Calculated properties

rutile TiO2 with 2 Sc for Ti and 1 O vacancy in 8 formula units (lowest arrangement found, (101) film clamped to the lattice of MoO2, space group P1) was studied in LDA (remark: not checked against measurements; the film keeps a shear from its dopants' order), where its strain applied to the film plane via the basal-plane lattice parameter (tension positive) equals 4.75 % and its in-plane strain εc imposed through lattice constant c (tensile > 0) equals -8.77 %.
Within PBEsol, Y-substituted rutile TiO2 (8-f.u. supercell, 2 Y_Ti, 1 oxygen vacancy) (most stable configuration found, (101)-oriented film pseudomorphic on MoO2, P1 symmetry) (remark: not checked against measurements; the film keeps a shear from its dopants' order) is found to have a strain applied to the film plane via the basal-plane lattice parameter (tension positive) of 2.06 % and an in-plane strain εc imposed through lattice constant c (tensile > 0) of -11.12 %.